[r2SCAN+rVV10] Ba4Cu (Cmce): elastic tensor component C44 = 5.1 GPa, elastic tensor component C55 = 6.4 GPa, elastic tensor component C66 = 6.1 GPa
[r2SCAN] Hf3ZnN (#63): real part ε1 of the complex permittivity for 633 nm light = 4.9, imaginary part of the dielectric function at 633 nm = 18
[r2SCAN+rVV10] SiOCl2 (#2): average Bader charge of Si = 3.20 e, average Bader charge of O = -1.68 e, average Bader charge of Cl = -0.76 e
[r2SCAN] HfZr2TiN4 (#10): visible light transmittance of a 10 nm film = 64 %, bandwidth of hyperbolic dispersion = 0.00 eV, average interband contribution to Im(ε) in the 800–2500 nm range = 10
[r2SCAN] La6RuIr2Au (#146): elastic tensor component C15 = -3.9 GPa
[r2SCAN+U shifted to the HSE06 gap] CrTaO4 (#12): long-wavelength refractive index = 2.05, optical permittivity ε_opt = 4.19, n(589 nm) = 2.10, long-wavelength refractive-index anisotropy = 0.088, birefringence (λ = 589 nm) = 0.096, νd = 30
[r2SCAN] Y2CuIn3 (#156): average interband contribution to Im(ε) in the 800–2500 nm range = 22
[r2SCAN] Sc4MgNi5 (P4/mmm): bulk modulus = 110 GPa